Simulation summary

When a Ga atom (bonded to 4 O; 2.65 Å from the defect) at an O vacancy (charge +2; the missing O was bonded to 2 Ga and 1 Zn; nearest metals Zn at 1.9 Å, Ga at 2.1 Å, Ga at 2.7 Å, In at 3.6 Å and Ga at 3.8 Å) in amorphous form of InGaZnO4 is calculated with LAK on r2SCAN geometries (remark: such values missed their lab check; a learned potential made the glass; includes a lasting rearrangement of the glass), the ⁷¹Ga quadrupolar coupling constant C_Q is 25.0 MHz.